First-principles data

Compound, System, Method, Remark, Most stable defect charge state with the Fermi energy at the amorphous HfO2 valence-band edge [e], Stable charge state at the CBM of amorphous HfO2 [e]
O-deficient site (V_O) with added Cl close to the a-HfO2/a-SiO2 interface, "depth in a-HfO2 = 1.2 Å, relative to interface 1", r2SCAN, one site in one model; shallow levels aren't counted; includes a wider rearrangement of the stack, 1, -1
extra O atom at an interstitial site near the amorphous HfO2/amorphous Al2O3 interface, "at a depth of 4.9 Å in amorphous Al2O3 from interface 1, bonded to 2 Al + 1 O for q = 0 and to 3 Al for q = -2", r2SCAN, one site in one model; shallow levels aren't counted; the defect moves or rebonds away from this site; its depth differs with its charge, 0.00, -2